* Sr2BeMnO5 (space group Imma), (051) surface: DFT-r2SCAN surface formation energy 0.93 J/m^2
* (1̄ 2 1) Ni₃Pt₂ surface (space group P1̄): DFT-r2SCAN surface formation energy 1.79 J/m^2
* (1 1 0) Be₃Cd₄S₈Zn surface (space group P1): r2SCAN+rVV10 surface formation energy 0.62 J/m^2
* (0 0 1) Mo₂O₃₆Sc₁₇TaTc surface (space group P1): DFT-r2SCAN surface formation energy 0.84 J/m^2